Calculated properties

DFT-r2SCAN run on c-Ge (Fd-3m) at a substitutional Be doping level of 3.4×10²⁰ cm⁻³ (atomic fraction 0.781%), periodic array of neutral dopants, at the undoped r2SCAN lattice (remark: not checked against measurements) finished: computed ΔE_g from dopant-induced strain only = 0.013 eV